Computed values

Within MGGAC, AsSeCl (R3m) is found to have a hole mass (harmonic mean over directions) of 1.044 m_e.
Sr4H5F3 (#215) was studied in EV93, where its hole mass (harmonic mean over directions) equals 1.390 m_e.
Within HLE16, MgCdSi2Sb2P2 (C2) (remark: doubtful) is found to have a hole mass (harmonic mean over directions) of 0.308 m_e.
GaAl2B2As5 (#160) was studied in r2SCAN, where its hole mass (harmonic mean over directions) equals 0.196 m_e.
Within optB88-vdW, PbGa2S2Se2 (Cccm) is found to have a hole mass (harmonic mean over directions) of 0.566 m_e.
Al2Se5 (C2/m) was studied in LDA, where its hole mass (harmonic mean over directions) equals 0.720 m_e.
Within GAM, LiIn2PS2 (I-4m2) is found to have a hole mass (harmonic mean over directions) of 0.487 m_e.
Within PBEsol, BeCd2O3 (#44) (remark: doubtful) is found to have a hole mass (harmonic mean over directions) of 0.329 m_e.